| compound | space group | functional | formation energy [eV/atom] |
|---|---|---|---|
| TaSiAs | P4/nmm | r²SCAN+rVV10 | -0.57 |
| Re2W4NbTa2 | I4/mmm | DFT (r2SCAN) | -0.25 |
| CuMgHgAlTe4 | I-4 | DFT (r2SCAN) | -0.52 |
| TiRaN2 | P4/nmm | r²SCAN+rVV10 | -1.47 |